DFT results

Calculations on Na3Ce2SmS6 [C2/m] with r2SCAN meta-GGA yield a μ_Ce (excl. Sm 4f moments) of 0.99 μB.